DFT results

Task: estimate the r2SCAN+rVV10 result for a full inhibitor layer of hexanethiol (bound by HexSH → C6H13S* + H*, opening a bond of the surface) on a-Si3N4 surface bearing 4.3 NH2 groups and 4.3 NH groups per nm² (1.16 nm² surface unit cell, packing density 2.6 molecules/nm²) (remark: one patch of a glass that a learned potential made; sensitive to the site; the slab has a lower form; this layer may not form).
Answer: mean S–Si bond distance between adsorbate and surface 2.17 Å, mean charge of a molecule's largest adsorbed fragment from Bader analysis -0.73 e and difference in cell dipole moment, inhibited minus uninhibited surface (positive if its positive end points outward) 0.07 e Å